| crystal | space group | case | method | result |
|---|---|---|---|---|
| trigonal ordered Ba0.25Ca0.75Se | P-3m1 | - | DFT-r2SCAN | energy of formation -2.22 eV per atom |
| LiV3O4 | Pmmm | - | r2SCAN+U | calculated band gap 0.00 eV |
| orthorhombic IrAsTe | Pmn21 | - | DFT-HSE06 | calculated least direct gap 2.01 eV |
| rhombohedral Co6Ni | R-3 | transition: Curie | PBE force theorem | Curie-Weiss temperature by the force theorem 1593 K; magnon bandwidth by the force theorem 618 meV; spin-wave stiffness by the force theorem 650 meV Å² |
| rhombohedral CsPrBi2 | R-3m | - | DFT-PBE | volume 44.5 Å³ per atom |
| cubic ordered Mg0.5Zn0.5Co2 | F-43m | - | DFT-r2SCAN | net moment 1.11 μB per atom |
| tetragonal HfCo4Ge2 | P42/mnm | - | DFT-PBE | bulk modulus 181 GPa |
| triclinic Na7NbSiSe8 | P1 | - | DFT-r2SCAN | volume 26.8 Å³ per atom |
| KSbCl6 | Fm-3m | - | DFT-HSE06 | calculated least direct gap 3.06 eV |
| monoclinic Tl2SrTa2O7 | C2/m | - | r2SCAN+rVV10 | net moment 0.00 μB per atom |
| monoclinic K2Ti6O12S | C2/m | - | r2SCAN+rVV10 | calculated band gap 1.15 eV |
| orthorhombic KCuPdF6 | Pmmm | - | a test of r2SCAN's magnetic order (no splitting calculated) | mean altermagnetic splitting in HSE06 0.000 eV |
| Cs2Rh3Nb3Te12 | P1 | - | r2SCAN+rVV10 | energy of formation -0.64 eV per atom |
| trigonal PtSeS | P3m1 | - | DFT-HSE06 | calculated least direct gap 1.16 eV |
| KCuZrF7 | Cmcm | - | DFT-r2SCAN | largest atomic moment 0.75 μB; magnetisation 0.00 T; lead of parallel spins over the best other order -44 meV per magnetic atom |
| hexagonal TlCu(CO3)(OH) | P63/m | - | r2SCAN+rVV10 | density 5.64 g/cm³; energy above competing phases 14 meV/atom; cohesive energy 4.63 eV/atom |